DFT results

| formula | symmetry | case | functional | remark | result | measured |
|---|---|---|---|---|---|---|
| C3H3BrO2 | Cmc21 | pressure: 4 GPa | r2SCAN+D3(BJ) | - | median photon energy of the optical transitions 8.562 eV | - |
| FeCo4In5 | P4/mmm | - | v2-sregTM | - | D(E) averaged from about 0.2 eV below to about 0.2 eV above E_F 0.671 states/eV per atom; spin polarization around the Fermi energy -17.49 %; largest local magnetic moment (spin contribution) 2.310 μB | - |
| NiAu5Sb | P4/mmm | - | LAK | doubtful: it includes the strain energy of another functional's geometry | heat of formation 0.18 eV/atom | - |
| KCuBi2O2Se2 | P-4m2 | on the lattice of AgCuBi2O2Se2 | r²SCAN | - | harmonic mean of the directional hole effective masses 0.667 mₑ | - |
| Ni2Co2GeSi | P4mm | - | r²SCAN | doubtful | minimum optical phonon frequency ω_min at the Γ point (imaginary modes negative) -364.8 cm-1 | - |
| AgCsO2 | Pmmm | - | PBEsol | - | average volume per atom 19.1 A^3/atom | - |
| PbSnCdMgS4 | I-4 | - | PET-OMat-S (machine-learned potential) | - | minimum optical phonon frequency ω_min at the Γ point (imaginary modes negative) 48.31 cm-1 | - |
| Sr2ScAuO6 | Fm-3m | at 3 GPa | SCAN | - | calculated E_g 2.20 eV | - |
| Sc4BP2 | I4/mmm | - | HSE06 | - | calculated E_g 0.00 eV | - |
| HgBe3S4 | P-43m | - | LDA | - | average volume per atom 16.3 A^3/atom | - |
| AlSnIr2Fe2Ti2 | P-4m2 | -2% uniaxial deformation along [110] | MACE-MPA-0 (machine-learned potential) | - | strain energy per atom 2.656 meV/atom; uniaxial stress σ (positive in tension) -3.098 GPa | - |
| Hf2MoMn3 | R-3m | - | r²SCAN | doubtful | length of lattice vector a 5.189 Å; lattice parameter c 12.01 Å; ρ_calc 10.99 g/cm^3; mean nearest-neighbour distance 2.638 Å | - |
| Zn4Pb4Se2Te3S3 | Pm | in the Pb4Sn4Se2Te3S3 lattice | r2SCANh | doubtful: a control may not isolate what it is meant to, or may not be quite as described | calculated direct gap E_g,dir 1.285 eV | - |
| PtNiCo8 | P3m1 | - | PET-OMat-S (machine-learned potential) | - | average volume per atom 11.5 A^3/atom | - |
| PbCoRuO6 | P312 | - | PBEsol+DMFT | - | largest local d moment surviving at long times in the paramagnet 1.197 μB; maximum instantaneous local moment of a d shell 1.999 μB | - |
| SrAl2O4 | P21 | - | r²SCAN | - | strong-absorption onset (α = 10 μm⁻¹) 6.377 eV; reflectance R at λ = 589 nm 6.331 %; RI at 589 nm 1.672; Im(ñ) at 589 nm 0.000; RI at 193 nm 1.996 | refractive index 1.663 (at 589 nm, greatest principal value) |
| WTiO5 | Pmc21 | +0.75% uniaxial deformation along [100] | vdW-DF2 | - | calculated direct gap E_g,dir 0.617 eV | - |
| In2ZnGeAs4 | I-42m | - | LDA | - | average volume per atom 24.4 A^3/atom | - |
| HgSiSbAs | I212121 | - | PET-MAD-S 1.6 (machine-learned potential) | - | average volume per atom 27.2 A^3/atom | - |
| VN4 | P-1 | - | PBEsol | not the ground state | D(E) averaged from about 0.2 eV below to about 0.2 eV above E_F 0.315 states/eV per atom; spin polarization around the Fermi energy 19.32 %; largest local magnetic moment (spin contribution) 1.099 μB | - |
| alpha-cristobalite GeO2 | P41212 | - | BEEF-vdW | - | Hill shear modulus 25.55 GPa; VRH-averaged elastic modulus E 57.50 GPa; elastic modulus C11 63.93 GPa; elastic modulus C12 5.48 GPa; elastic modulus C13 14.79 GPa | GeO2 (amorphous): shear modulus 18 GPa; GeO2 (amorphous, vitreous): Young's modulus 45 GPa (77 K) |
| Cu4CaP2 | P42/mnm | - | rev-vdW-DF2 | doubtful: it includes the strain energy of another functional's geometry | heat of formation -0.48 eV/atom | - |
| ZrMnY2S6 | R3 | -0.8% (10-10) biaxial strain | HSE06 | - | largest local magnetic moment (spin contribution) 4.503 μB; strain energy per atom 0.972 meV/atom; ⟨σ_∥⟩ (tension positive) -0.785 GPa | - |
| ZnNbVO6 | Cm | +2% uniaxial strain along [100] | PBEsol | - | harmonic mean of the directional hole effective masses 1.663 mₑ; strain energy per atom 1.776 meV/atom; uniaxial stress σ (positive in tension) 2.548 GPa | - |